## Bi1 In1 S1 (C2/m, monoclinic)
HSE06+D3(BJ) results
mean atomic volume: 27 Å³/atom

## Ga4AlPSb4 (R3m)
PET-MAD-S 1.6 (machine-learned potential) results
formation energy per atom: -0.2 eV atom⁻¹